| Compound | Symmetry | Case | Method | Remark | Energy of substitution [eV] |
|---|---|---|---|---|---|
| Sc₄AsTe₃ | I4/mmm | Br substituting for Te (BrTe) (site 1 of 2), 1 in 12 | PBEsol | - | 0.29 |
| NiO₂ (nickel dioxide) | - | F substituting for O (FO) in a sheet, 1 in 24 | AM05 | doubtful: it includes the strain energy of another functional's geometry | -0.64 |
| ordered Sn₀.₀₆₂₅Si₀.₄₃₇₅Ge₀.₅ | P-4m2 | Al substituting for Si (AlSi) (site 3 of 4), 1 in 14 | r²SCAN | - | 0.17 |
| SnRe₃S₄Te₄ | R3m | As substituting for S (AsS) (next to 3 Re), 1 in 16 | HSE06 | doubtful: it includes the strain energy of another functional's geometry | 0.86 |
| Ga₅Ba₆N | R-3c | Cd substituting for Ga (CdGa) (4-fold site), 1 in 10 | r²SCAN | - | 0.62 |
| AgInSe₂ (silver indium diselenide) | R-3m | Ta substituting for Ag (TaAg), 1 in 13 | r²SCAN | - | -0.19 |
| Sc3GaN4 | C2/m | Sn substituting for Ga, 1 in 4 | r2SCAN+SOC | - | 1.27 |
| Zr3NbTe8 | R-3m | Al substituting for Nb, 1 in 4 | HSE06+D3(BJ) | - | 0.84 |
| Co₄LaB₄ | P4₂/n | Lu substituting for La (LuLa), 1 in 4 | r2SCAN+SOC | doubtful: it includes the strain energy of another functional's geometry | -0.68 |
| LaAuBi2 | P4/nmm | Ag substituting for Au, 1 in 8 | BEEF-vdW | doubtful: it includes the strain energy of another functional's geometry | 0.25 |
| ordered AlAs₀.₇₅Sb₀.₂₅ | Amm2 | P substituting for Sb (PSb), 1 in 4 | r2SCAN+D3(BJ) | doubtful: it includes the strain energy of another functional's geometry | -1.14 |
| Mg2Si | Pnma | Ge substituting for Si, 1 in 16 | HSE06 | - | -0.40 |
| CoFeAs | P-62m | Mn substituting for Fe (MnFe), 1 in 9 | PBEsol | - | -0.30 |
| In₇As₂Sb₅ | C2/m | Sn substituting for As (SnAs), 1 in 6 | HSE06 | doubtful | 0.63 |
| Ag₆SiSO₈ | I4₁/amd | Se substituting for Ag (SeAg) (5-fold site), 1 in 12 | HSE06 | - | 0.74 |
| ordered Si₀.₅Ge₀.₂₅Sn₀.₂₅ | P3m1 | Sb substituting for Sn (SbSn) (next to 3 Ge and 1 Si), 1 in 12 | PET-MAD-S 1.6 (machine-learned potential) | - | 0.28 |
| ordered Sn₀.₁₈₇₅Si₀.₈₁₂₅ | Pm | Ga substituting for Sn (GaSn) (site 2 of 3), 1 in 6 | r²SCAN | - | -0.37 |
| Zr3O | P6322 | Se substituting for O, 1 in 6 | vdW-DF2 | - | 5.11 |
| Al2SiSe | I-42d | Ge substituting for Si, 1 in 8 | SevenNet-l3i5 (machine-learned potential) | - | -0.37 |
| Ga₃V | I4/mmm | Al substituting for Ga (Al_Ga) (site 2 of 2), 1 in 27 | HSE06 | - | -0.28 |
| WMoO4 | C2/m | Sb substituting for Mo, 1 in 6 | r2SCAN-L | doubtful: it includes the strain energy of another functional's geometry | 3.99 |
| NbNiSi | P4/nmm | Ga substituting for Si, 1 in 8 | PET-OMAD-S (machine-learned potential) | - | 1.22 |
| Ga₄Ag₆Ca | P-6m2 | Ge substituting for Ga (GeGa) (9-fold site), 1 in 12 | PET-OMat-S (machine-learned potential) | - | 0.36 |
| Pd₁₃Te₃ | Fd-3m | Cl substituting for Te (ClTe) (site 2 of 2), 1 in 6 | r2SCAN+SOC | doubtful: it includes the strain energy of another functional's geometry | 1.54 |